{"compound": "gaseous SiBr(NMe2)3⁺", "system": "doublet, cation of: bromotris(dimethylamino)silane", "method": "ωB97X-D3(BJ)", "lowest spin population on any dimethylamino ligand from Hirshfeld analysis": 0.00, "maximum Hirshfeld spin population (α − β) of one N(CH₃)₂ fragment": 0.49}
{"compound": "gaseous WO(NMe2)2⁻", "system": "doublet, anion of: bis(dimethylamido)oxotungsten", "method": "ωB97X-D3(BJ)", "lowest spin population on any dimethylamino ligand from Hirshfeld analysis": 0.05, "maximum Hirshfeld spin population (α − β) of one N(CH₃)₂ fragment": 0.07}